HfTa2C3 (hafnium tantalum carbide) [P-3m1] by r²SCAN -> bulk elastic modulus 307 GPa
titanium(II) fluoride [Fm-3m] by r²SCAN+rVV10 -> largest on-site spin moment 1.765 μB